First-principles data

model SiOCH: methylated a-SiO2, 2.8 Si-CH3 nm⁻², 1.4 OH nm⁻², butyl(dimethylamino)dimethylsilane adsorbed, slab cell with a surface area of 1.45 nm²
functional: transition-state theory on optB88-vdW//r²SCAN+rVV10
remark: not checked against measurements; one patch of a glass that a learned potential made; the slab may have a lower form
Arrhenius parameter E_a of molecular desorption at 250 °C: 1.23 eV
decadic logarithm of the molecular desorption rate constant in s⁻¹ at 150 °C: 4.5
decadic logarithm of the molecular desorption rate constant in s⁻¹ at 250 °C: 7.4
decadic logarithm of the molecular desorption rate constant in s⁻¹ at 350 °C: 9.2
decadic logarithm of the molecular desorption rate constant in s⁻¹ at 450 °C: 10.6

Ru (P63/mmc, No. 194), relaxed (0001)[1-100] shear, constant hydrostatic P = 4 GPa, stress and strain measured from the pressurized state
functional: r²SCAN
effective elastic constant of the slowest sound wave at shear strain γ = 12.2%: 28.6 GPa

gas-phase ion-pair formation e⁻ + Si(NEtMe)(OMe)3 → Si(NEtMe)(OMe)2⁺ + OCH3⁻ + e⁻
functional: r²SCAN-D4//ωB97X-D3(BJ)
remark: not checked against measurements
0 K thermochemical limit for the reaction: 9.20 eV

grain boundary diffusion of Cu along the Σ7 (321)[-111] symmetric tilt boundary in fcc Au
functional: RPBE
remark: the same calculation in r2SCAN missed its lab check
E_seg relative to the most stable bulk Au site (negative = bound): -0.06 eV

bare Cu(111), ordered monolayer of the amine C18H39N (R-NH2 → RNH2*, R = octadecyl)
functional: optB88-vdW on rev-vdW-DF2 geometries
remark: this kind of calculation missed its lab check
most stable coverage by energy per molecule (among 3.64, 4.55 and 5.21): 3.64 molecules/nm²

electron-impact fragmentation of CF3CH2I gas into a rearranged CF3CH2⁺ cation and the atomic anion I⁻, parent molecule: 1,1,1-trifluoro-2-iodoethane
functional: r²SCAN-D4//ωB97X-D3(BJ)
remark: not checked against measurements
0 K thermochemical limit for the reaction: 8.18 eV

Zn-Zr co-doped wurtzite AlN with 8.33% Zn and 8.33% Zr on the cation sites, (0001) film, +2% biaxial strain, one Al40Zn4Zr4N48 SQS, single-domain
functional: r²SCAN
remark: not checked against measurements
piezoelectric stress coefficient e33: 2.16 C/m²
piezoelectric stress coefficient e31: -0.50 C/m²
piezoelectric stress coefficient e15: -0.18 C/m²
e31,eff of a substrate-clamped thin film: -1.37 C/m²

Hf (P63/mmc), N trapped at a vacancy, N next to 5 Hf, including the vacancy's formation, N taken from N2 gas
functional: PBEsol on rescaled r²SCAN geometries
remark: not checked against measurements; a site further from the vacancy may bind it more
heat of solution without zero-point correction: -1.24 eV
energy of dissolution (r2SCAN ZPVE included): -1.23 eV

oxygen-vacancy–fluorine complex near the amorphous SiO2/amorphous InGaZnO4 interface (model no. 2), 3.2 Å into the a-InGaZnO4 from interface 1
functional: r²SCAN
remark: one site in one model; includes a wider rearrangement of the stack; not checked against measurements
fluorine binding energy (positive when bound, relative to the free atom) for a charge-conserving reaction at q = +1: 7.00 eV
fluorine binding energy (positive when bound, relative to the free atom) for E_F at the bottom of the conduction band of amorphous InGaZnO4: 6.61 eV

amorphous Al2O3 with 7.2 OH per nm², reaction [C2H5O]* + MoO2Cl2 → Cl* + [C2H5O]MoO2Cl at a full inhibitor layer of ethanol (bound by EtOH + OH* → C2H5O* + H2O; 5.4 per nm²), 1.11 nm² cell
functional: ωB97M-V//r²SCAN+rVV10
remark: not checked against measurements; one patch of a glass that a learned potential made; the separated products may be too high; the slab has a lower form
reaction energy to the fully separated products, referenced to the separated reactants: -0.07 eV

[001] symmetric tilt grain boundary Σ17(410) of fcc rhodium
functional: r²SCAN
remark: this method missed its lab check
grain boundary energy: 1.667 J m⁻²
V_exc per unit area: 0.33 Å

adsorbed HfI2 on Hf/N-terminated HfN(100)
functional: rev-vdW-DF2
sum of net atomic Bader charges over the adsorbate: -0.31 e
work-function difference between the surface with and without the adsorbate, one adsorbate per 1.03 nm²: 0.61 eV
highest-frequency harmonic mode of the adsorbate: 175 cm-1

SiH3Br⁻(g) → SiH3⁻(g) + Br(g)
functional: ωB97M-V//ωB97X-D3(BJ)
remark: not checked against measurements; the ion is at best metastable
D(0 K): 2.42 eV

zinc blende CdS (F-43m, No. 216), As_i, at the chemical-potential limit giving the lowest formation energy, Δμ(As) = 0 eV (elemental reference)
functional: r²SCAN with HSE06 band edges
remark: a lower state may be missing; the guest may have taken a host atom's site; an unsure finite-size correction; not checked against measurements
E_form at the VBM (q = +3): 0.10 eV

amorphous silicon nitride with excess silicon and 13 at.% incorporated H (SiN:H, simulated as Si52N56H16), reaction Si-H + H2O → Si-OH + H2 of one molecule with one Si-H bond, at one 1.48 Å bond picked as typical, with the attacked Si bonded to 1 H, 2 N and 1 Si, and the leaving H to 1 Si, before the molecule comes
functional: r²SCAN+rVV10
remark: the glass is a bond-switching model
Bader charge on the attacked Si atom: 2.14 e
leaving H Bader charge: -0.65 e

(2×1) phase of H-covered Si(001), band of the twist of BH2 bonded to Ge and Si (mixed with the Ge-B stretch of BH2 bonded to Ge and Si; the lower in wavenumber of 2 such; one mode per cell) at the reacting site after the step BH3(g) + H* → BH2* + H2(g) (at a surface Ge atom next to Si), A_cell = 2.4 nm²
functional: rev-vdW-DF2
remark: not checked against measurements; the product may have lower forms
IR band intensity per simulation cell (electric field along the surface normal): 0.0 km/mol